Calculated properties

a-InGaZnO4 (low density, 5.53 g/cc), In atom (with a share of the trapped electrons; neighbours O at 2.08, 2.09 and 2.18 Å; nearest metal Ga at 2.60 Å; 2.91 Å from the defect) at interstitial H (charge -1; as a hydroxyl; nearest metals Zn at 2.3 Å, In at 2.6 Å, Zn at 2.9 Å, In at 2.9 Å and Ga at 2.9 Å)
functional: r2SCAN ΔSCF
remark: not checked against measurements; a learned potential made the glass; metals trap two of the electrons, and in HSE06 such forms are almost never as stable as charge +1; without the cell's charged background, about 0.2 eV higher per unit of positive charge
indium 3d core-level binding energy minus its mean value in the film without defects: -0.25 eV